First-principles data

1. 4H-SiC [P63mc], Ti on Si's site next to a vacancy of C, 4H polytype, charge +1, spin 1/2, on the hexagonal site of C and the quasi-cubic site of Si, about Cs symmetry, nucleus: C with 4 Si at 1.87 to 1.93 Å, 2.87 Å from the atom with the most spin: PBEsol on HSE06 geometries isotropic ¹³C hyperfine coupling constant 29.3 MHz, ¹³C anisotropic hyperfine parameter b (A∥ = a + 2b) 5.84 MHz, Voronoi spin population of the atom 0.061 electrons
2. C [Fd-3m], Cu on C's site, charge -1, spin 1, about C2v symmetry, nucleus: C with 3 C at 1.47 to 1.50 Å and 1 Cu at 1.77 Å, 1.77 Å from the atom with the most spin, mean of 2 alike: DD-PBE0 on HSE06 geometries isotropic ¹³C hyperfine coupling constant 6.32 MHz, ¹³C anisotropic hyperfine parameter b (A∥ = a + 2b) 8.01 MHz, Voronoi spin population of the atom 0.127 electrons